DFT results

DFT (r2SCAN) run on YCuGe2 (P21/m) finished: 450 nm reflectance = 56 %, 550 nm reflectance = 56 %, 633 nm reflectance = 57 %, 650 nm reflectance = 57 %
DFT (r2SCAN) run on Sr2CePtO6 (P2_1/c, No. 14) finished: energy separation between the two highest valence bands = 0.00 eV
DFT (r2SCAN) run on Li2PtTeO6 (Pnn2, No. 34) finished: mh* along b = 1.6 m0, hole eff. mass (a direction) = 4.8 m0, hole effective mass along [001] = 13 m0
DFT (r2SCAN) run on Y2Pd3ZnSi4 (P-4m2, No. 115) finished: product of resistivity and electron mean free path along the least favourable axis = 31.9 ×10⁻¹⁶ Ω m²
DFT (r2SCAN) run on Au2P7 (C2/m, No. 12) finished: bulk modulus (K) = 68.1 GPa
r²SCAN + SOC run on YCuOSe (P4/nmm) finished: valence-band spin-splitting energy = 0.00 meV, valence-band linear Rashba/Dresselhaus spin-splitting coefficient = 0.00 eV Å, SOC-induced conduction-band spin splitting = 0.00 meV, SOC-induced spin-splitting parameter α (conduction band) = 0.00 eV Å
DFT (r2SCAN) run on Ca2AgAu3Ge4 (P-4m2, No. 115) finished: ε2 at 0.5 eV excluding the intraband (Drude) term = 80, ε2 at 0.75 eV excluding the intraband (Drude) term = 39, ε2 at 1 eV excluding the intraband (Drude) term = 33, ε2 at 1.25 eV excluding the intraband (Drude) term = 24, ε2 at 1.5 eV excluding the intraband (Drude) term = 12, ε2 at 2 eV excluding the intraband (Drude) term = 9.4
r²SCAN+rVV10 run on Ba2SnTe5 (Pnma, No. 62) finished: average Bader volume of Ba = 28.4 Å3, average Bader volume of Sn = 25.1 Å3, average Bader volume of Te = 42.2 Å3
r²SCAN+U run on SrCr3O(PO4)3 (P2_1/m, No. 11) finished: formation energy relative to the convex hull = 15 meV per atom, calculated density = 3.77 g/cc
r²SCAN+rVV10 run on Na3Ce2AgSe6 (C2/m, No. 12) finished: average Bader charge of Na = 0.86 e, average Bader charge of Ag = 0.43 e, average Bader charge of Ce = 1.86 e, average Bader charge of Se = -1.12 e
DFT (r2SCAN) run on V3Mo4 (R-3, No. 148) finished: ε2 at 3 eV excluding the intraband (Drude) term = 23, ε2 at 5 eV excluding the intraband (Drude) term = 16
r²SCAN+U run on Fr2LiCrF6 (P-3m1, No. 164) finished: me* (∥ ab) = 20 m0, me*[001] = 42 m0